Benchmark for Cu2HgSiSe4 (Pmn21)

Density. Calculations give 6.11 g/cm³ with DFT-HSE06 and 6.19 g/cm³ with DFT-r2SCAN. Experiment gives 6.248 g/cm³ (wurtz-stannite, 300 K, X-ray).